Simulation summary

| Compound | Symmetry | System | Functional | Mean outward shift of the defect site's first shell of neighbours [Å] | Largest shift of a host atom [Å] |
|---|---|---|---|---|---|
| La2Pt3NiSi4 | #115 | neutral platinum-on-lanthanum antisite (PtLa), periodic cell with 30 atoms | r2SCAN meta-GGA | -0.018 | 0.228 |